La3Pd2CuIn3 (P-62m), (10-10) surface, slab thickness = 19.7 Å by DFT (PBEsol) => calculated VBM–CBM gap 0.0 eV